Simulation summary

compound & space group & system & method & remark & result \\
\hline
reaction 4 Ir(C2H4)2Cp(g) + 7 SiH2Cl2(g) → Ir4Si5(s) + 4 CpH(g) + 2 SiCl2(g) + 8 C2H4(g) + 10 HCl(g) & - & - & CCSD(T) with measured sublimation enthalpies and rev-vdW-DF2's formation energy of the solid & - & reaction enthalpy at 298 K 4.81 eV \\
the reaction CoCl2* + Si* → CoCl* + SiCl* on Co/Si-terminated CoSi(100) & - & - & r2SCAN+rVV10//rev-vdW-DF2 & the same calculation in rev-vdW-DF2 missed its lab check; the saddle is only one stage's, and another may be higher; the barrier may be too low, as DFT didn't follow the whole path; DFT didn't follow the whole path; the slab's lower magnetic state isn't used; the top lies below the separated reactants or products & activation barrier from the separately adsorbed reactants 0.14 eV \\
reaction TiHCpCl2* → TiCpCl2* + H* on Al-terminated Al3Ti(110) & - & - & rev-vdW-DF2 & - & Ti-H distance in the transition state (breaking bond) 2.50 Å; magnitude of the transition state's imaginary frequency (rigid slab) 410 cm-1; net Bader charge on the adsorbate in the transition state -1.47 e; zero-point correction to the forward barrier -0.07 eV \\
α-Ga2O3 & R-3c & F on O's site, charge +1, no free-carrier scattering, 1e20 defects/cm³ & PBEsol (partly with r2SCAN force constants) + T-matrix and Boltzmann transport & the same calculation in r2SCAN missed its lab check on dopants that give free carriers; the defect's scattering is probably a little low & mean phonon-defect scattering rate from the force-constant change alone (1.5 THz) 0.35 ns⁻¹; mean phonon-defect scattering rate from the force-constant change alone (2 THz) 1.2 ns⁻¹; mean phonon-defect scattering rate from the force-constant change alone (3 THz) 7.1 ns⁻¹; mean phonon-defect scattering rate from the force-constant change alone (4 THz) 22 ns⁻¹; mean phonon-defect scattering rate from the force-constant change alone (6 THz) 25 ns⁻¹; mean phonon-defect scattering rate from the force-constant change alone (8 THz) 54 ns⁻¹ \\
gaseous Mo(C5H4tBu)2(S2) & - & from the crystal with space group P21/c, 4 formula units per primitive cell & r2SCAN on an unrelaxed geometry taken from a crystal & - & energy of the S = 1 state relative to the S = 0 state 177 kJ/mol \\
process e⁻ + RuH(CO)₃ → RuH(CO)₂⁻ + CO (DEA, gas phase) & - & - & PBE0-D3(BJ)//ωB97X-D3(BJ) & not checked against measurements & thermochemical threshold energy at 0 K 0.05 eV \\
RuO₂* → RuO* + O* on Ru(0001) already carrying 15.7 × 10¹⁴ Si adatoms/cm² & - & surface cell area 1.02 nm² & rev-vdW-DF2 & this method puts whole depositions too far uphill; the layer is metastable & reaction energy (each species adsorbed separately) -0.38 eV \\
AgBi₆S₉ & C2/m & structure optimized with r2SCAN, axes chosen so that c > a > b & r2SCAN + SOC + Boltzmann transport with a constant mean free path & the same calculation in r2SCAN missed its lab check; without dispersion, so weakly bound layers or chains may lie too far apart; a component's sign depends on the scattering that is assumed; so anisotropic that a polycrystal's value can lie far from the mean; numerically unsure, as it hardly conducts in one direction & ordinary weak-field Hall coefficient at 295 K (negative if electron-like) (averaged over directions) -65.1 ×10⁻¹⁰ m³/C \\
TiI4 adsorbed on bare Ge(100), with buckled dimers (p(2×2)) & - & coverage 0.78 per nm², intact & rev-vdW-DF2//r2SCAN+rVV10 & the same calculation in r2SCAN+rVV10 missed its lab check; the gap nearly closes, so it's sensitive to the cell and method & adsorption energy (negative if bound) -1.75 eV \\
the reaction CH3C(C)CH2* → CH3C(C)CH* + H* on W(110) & - & - & harmonic transition-state theory on RPBE//rev-vdW-DF2 & - & log10 of the forward rate constant in s⁻¹ (200 °C) 10.6; log10 of the forward rate constant in s⁻¹ (300 °C) 11.1; log10 of the forward rate constant in s⁻¹ (400 °C) 11.5; log10 of the backward rate constant in s⁻¹ (300 °C, per site at unit coverages) 4.5 \\
HfSiO₄ in non-crystalline form & - & one He atom, most stable site in a single supercell, center 3.04 Å from the nearest unperturbed host atom, shortest guest–host distance d(He–O) = 3.04 Å & PBE0-D3(BJ) on r2SCAN+rVV10 geometries & not checked against measurements; a learned potential made the glass & solution energy (from the free gas, negative if bound) -0.06 eV \\
gaseous GaPhCl2 & - & name: dichloro(phenyl)gallium & ωB97M-V without VV10//ωB97X-D3(BJ) & not checked against measurements & mean static electronic polarizability 18.7 Å³ \\
a-In–Ga–Zn–O with cation ratio In:Ga:Zn = 5:1:6 & - & In atom (bonded to 6 O; 3.53 Å from the defect) at interstitial H (charge -1; as H on metal; nearest metals In at 1.9 Å, Zn at 1.9 Å, Zn at 3.0 Å, In at 3.1 Å and In at 3.3 Å) & LAK on r2SCAN geometries & such values missed their lab check, which had only other elements; a learned potential made the glass; usually not the lowest form at this charge & quadrupole coupling C_Q of ¹¹⁵In -132 MHz \\
a free-standing (110) film of 6 cation layers cut from tetragonal (P42/nmc) HfO2 & - & indexed on a 3.6 × 3.6 × 5.2 Å cell, with 1 × (O added as a peroxide) on each face per 26 Å² cell & LDA on r2SCAN+rVV10 geometries & not checked against measurements; it may have no barrier to the lower form; only metastable & surface energy (mean of both faces, relative to the crystal and free O2 at 0 K) 1.90 J/m²; energy relative to the bulk monoclinic (P21/c) phase and free O2 at 0 K 628.7 meV per cation; magnitude of the difference between its faces' vacuum levels 0.00 eV \\
(101) surface of α-cristobalite SiO₂ with a single-silanol density of 4.9 nm⁻² & - & etch step (*O)3SiH + HF(g) → (*O)2SiHF + *OH (HF breaking the Si-O back bond), 1.63 nm² surface cell & r2SCAN+rVV10 & charges from the smooth valence density & total Bader charge of the atoms that came from the gas (at the transition state) -0.11 e; total Bader charge of the atoms that came from the gas (with the products adsorbed) -0.16 e \\
bare (100)-oriented silicon surface with asymmetric dimers in a primitive (2×2) pattern & - & surface Si atom (bonded to 3 Si, and to Ga of the adsorbate; 0.2 Å below the adsorbate-free surface's top heavy atom) beside reacted GaEt3 (split into C4H10Ga (on Si) and C2H5 (on Si)), adsorption density 0.85 nm⁻² & r2SCAN+rVV10 & other products may be lower & shortest bond length Si-Si 2.36 Å; longest bond length Si-Si 2.42 Å; bond length Si-Ga (to the adsorbate) 2.43 Å \\
a-In–Ga–Zn–O with cation ratio In:Ga:Zn = 10:1:1 & - & O atom (bonded to 2 In and 1 Ga; 2.65 Å from the defect) at interstitial H (charge -1; as H on metal; nearest metals In at 1.8 Å, In at 2.7 Å, In at 2.7 Å, In at 3.1 Å and In at 3.1 Å) & HSE06 on r2SCAN geometries & such values missed their lab check; a learned potential made the glass; usually not the lowest form at this charge & quadrupole coupling C_Q of ¹⁷O 5.07 MHz \\
3C-SiC & F-43m & Pb on Si's site, neutral, 1e20 defects/cm³ & r2SCAN + T-matrix and Boltzmann transport & this method missed its lab check & lattice thermal conductivity at 200 K 206 W/(m K); lattice thermal conductivity at 400 K 148 W/(m K); lattice thermal conductivity at 600 K 112 W/(m K) \\
MoC & P6̄m2 & vacancy-assisted ruthenium migration, substitutional on the Mo site, paired with V_Mo & PBEsol on r2SCAN geometries & not checked against measurements & solute-vacancy binding energy (positive if they attract) 0.28 eV \\
WSi2 & I4/mmm & free-standing 0.68 nm thick (110) film, 3 atomic layers, with 5.6 F atoms/nm² adsorbed in an ordered layer on the top face & RPBE on rescaled r2SCAN geometries & - & density of states at the Fermi level (per atom of the conductor) 0.699 states/(eV atom) \\
oxygen vacancy in amorphous indium–zinc oxide (In:Zn atomic ratio 1:2) & - & - & HSE06 (relaxed in HSE06) & a learned potential made the glass; not checked against measurements; the RPA puts such levels lower in energy; leaves out sites that trap nothing; some of its traps are shallow in r2SCAN, and may ionise in a larger cell & standard deviation over sites of the transition level (+2/0) 0.36 eV; standard deviation over sites of the transition level (+2/0, with both charges kept at one site) 0.43 eV \\
the gas-phase dissociative electron attachment e⁻ + Zr(NMe2)(OH)3 → Zr(NMe2)(OH)2 + OH⁻ & - & - & ωB97M-V//ωB97X-D3(BJ) & not checked against measurements & thermochemical threshold energy at 0 K 3.64 eV \\
Si–N bond scission by aqueous HF/CH3COOH in the SiN_x model cluster Si(OH)₃-NHSiH₃ & - & 3 additional explicit water molecules, 1 M preassociated etchant, associative pathway & PBE0-D3(BJ)/SMD//B3LYP-D4 & this method missed its lab check & Gibbs energy of the reactant complex relative to the separated reactants (25 °C) 19.4 kJ/mol; Gibbs energy of the first transition state relative to the separated reactants (Si-F forms, 25 °C) 36.8 kJ/mol; Gibbs energy of the intermediate relative to the separated reactants (adduct, 25 °C) -7.3 kJ/mol; Gibbs energy of the second transition state relative to the separated reactants (Si-N breaks, 25 °C) 5.0 kJ/mol; Gibbs energy of the product complex relative to the separated reactants (25 °C) -46.5 kJ/mol \\
reaction Cu(hfac)2(g) + 2 [Al(N(CH3)2)3]2(g) + 4 H2(g) → CuAl2(s) + 2 Al(N(CH3)2)2(hfac)(g) + 8 HN(CH3)2(g) & - & hfac: hexafluoroacetylacetonate & RPBE//rev-vdW-DF2 & this method missed its lab check, putting depositions too far uphill & electronic reaction energy -2.57 eV; reaction free energy with each gas at 1 bar (200 °C) -5.40 eV; reaction free energy with each gas at 1 bar (300 °C) -6.10 eV; reaction free energy with each gas at 1 bar (400 °C) -6.77 eV \\
2-atom Ti nanocluster on the hydroxylated α-Al₂O₃(0001) surface carrying 15.3 bridging OH per nm² & - & energetically lowest form found, including reactive binding to the surface & r2SCAN+rVV10 & it reacts with the surface, and a lower structure may well be missing & shortest Ti-Ti distance within the cluster 2.57 Å; shortest distance to a surface H atom 1.94 Å; net Bader charge on the cluster 1.60 e; net Hirshfeld spin moment on the cluster 5.2 μB; adhesion energy against the free cluster frozen in this shape (positive if bound) 5.40 eV \\
amorphous InGaZnO4 of low density (5.53 g/cm³) & - & O atom (bonded to 1 In, 1 Ga and 2 Zn; 3.83 Å from the defect) at an O vacancy holding one H (charge -1; as H on metal; the missing O was bonded to 3 In and 1 Zn; nearest metals In at 1.7 Å, Zn at 2.0 Å, In at 2.5 Å, In at 2.7 Å and In at 2.8 Å) & HSE06 on r2SCAN geometries & such values missed their lab check; a learned potential made the glass; it may ionize in a larger cell; metals trap two of the electrons, and in HSE06 such forms are almost never as stable as charge +1 & quadrupole coupling C_Q of ¹⁷O 2.38 MHz \\
the reaction SiCl2N(CH3)2* → N(CH3)2* + SiCl2* on Si-terminated PtSi(011) (axes b < a < c) & - & - & harmonic transition-state theory on r2SCAN+rVV10//rev-vdW-DF2 & the same calculation in rev-vdW-DF2 missed its lab check on barriers & log10 of the forward rate constant in s⁻¹ (200 °C) 4.1; log10 of the forward rate constant in s⁻¹ (300 °C) 5.8; log10 of the forward rate constant in s⁻¹ (400 °C) 6.9; log10 of the backward rate constant in s⁻¹ (300 °C, per site at unit coverages) 5.4 \\
electron-impact ion-pair formation from gas-phase CuCl(PH₃) producing CuCl⁻ and PH₃⁺ & - & - & ωB97M-V//ωB97X-D3(BJ) & not checked against measurements & thermochemical threshold energy at 0 K 10.20 eV \\
step *Rh(acac)3 → *Rh(CH₃C(O)CHC(CH₂)O)(acac)2 + *H on the (211) facet of rhodium & - & acac: acetylacetonate & optB88-vdW//rev-vdW-DF2 & the same calculation in rev-vdW-DF2 missed its lab check & activation barrier from the adsorbed reactant 0.62 eV; energy of the transition state relative to the gas-phase reactant -2.36 eV \\
substitutional C at a top-layer Si site of the Si-terminated Mo₃Si(110) surface & - & - & RPBE on rescaled rev-vdW-DF2 geometries & the same calculation in rev-vdW-DF2 missed its lab check on pure metals & substitution energy (C taken from gaseous CH4 minus 2 H2, Si returned to solid Si) 3.42 eV; segregation energy (from the like site 3.2 Å deep, negative if this site is favored) -1.74 eV \\
the gas-phase dissociation MeCpH → C5H5 (SMILES [C]1=CC=CC1) + CH3 & - & parent molecule: 1-methylcyclopentadiene & B2GP-PLYP-D3(BJ)//ωB97X-D3(BJ) & not checked against measurements & bond dissociation energy at 0 K 4.58 eV \\
Cu(111) with adsorbed BH₂Cl & - & - & detailed balance with unit sticking on optB88-vdW//rev-vdW-DF2 & the same calculation in rev-vdW-DF2 missed its lab check on binding energies & log10 of the desorption rate constant in s⁻¹ (200 °C) 7.3; log10 of the desorption rate constant in s⁻¹ (300 °C) 8.9; log10 of the desorption rate constant in s⁻¹ (400 °C) 10.0 \\